compound	space group	functional	remark	magnetic moment per atom [μB per atom]
Pt5IrO8	P-4m2	r2SCAN	the magnetic order is undecided	0.07
TiWB4	Immm	PBE	-	0.00